1. ZnMoO4 (space group P2/c): r2SCAN electronic permittivity by r2SCAN 5.46
2. CdAlAsSe (space group R3m, No. 160): r2SCAN electronic permittivity by r2SCAN 7.42